Computed values

r2SCAN predicts that the (110) facet of cesium palladium bromide (CsPdBr<sub>3</sub>) in #15 (12.7 Å film) has a mean nearest-neighbour (NN) spacing of 2.697 Å, a vertical distance between the film's topmost and bottommost nuclei of 11.04 Å and a shortest interatomic distance of 2.446 Å.